When Sc2O3 (Ia-3) is measured, the bulk modulus is 154 GPa.
Q: What does SevenNet-0 (machine-learned potential) give for Sc2O3 (scandium oxide) (space group No. 148)?
A: The B0 is 137 GPa.

Q: What does r2SCAN meta-GGA give for BeSrO2 (space group No. 63)?
A: The enthalpy of formation is -2.91 eV/atom.

Q: What does revPBE give for SnSi2CGe2 (space group No. 8)?
A: The electronic density of states near the Fermi level (within about 0.2 eV) is 0.140 states/eV per atom.

Task: estimate the DFT (PBE) result for ReMo2S6 (space group No. 156).
Answer: electronic density of states near the Fermi level (within about 0.2 eV) 0.386 states/eV per atom, spin polarization around the Fermi energy 19.58 % and maximum site-projected spin moment 0.379 μ_B